Calculations on orthorhombic cesium beryllium aluminum fluoride CsBeAlF6 (Pmmn) with the learned potential PET-MAD, at its own relaxed structure and not DFT's yield an atomic volume predicted by a machine-learning interatomic potential of 15.02 Å^3/atom, a formation energy predicted by a machine-learning potential of -3.557 eV per atom and an energy relative to competing phases (MLIP) of 29 meV atom⁻¹.

Calculations on tetragonal SrMgSbF (P4/nmm) with the learned potential PET-MAD, at its own relaxed structure and not DFT's yield an atomic volume predicted by a machine-learning interatomic potential of 23.45 Å^3/atom, a formation energy predicted by a machine-learning potential of -2.170 eV per atom and an energy relative to competing phases (MLIP) of 11 meV atom⁻¹.

Calculations on tetragonal Li2Ag2SiTe4 (I-42m) with the learned potential PET-MAD, at its own relaxed structure and not DFT's yield an atomic volume predicted by a machine-learning interatomic potential of 29.48 Å^3/atom, a formation energy predicted by a machine-learning potential of -0.449 eV per atom and an energy relative to competing phases (MLIP) of 31 meV atom⁻¹.

With the learned potential PET-MAD, at its own relaxed structure and not DFT's, we obtain for RuCuBe2 (Fm-3m) an atomic volume predicted by a machine-learning interatomic potential of 9.95 Å^3/atom, a formation energy predicted by a machine-learning potential of -0.225 eV per atom and an energy relative to competing phases (MLIP) of 35 meV atom⁻¹.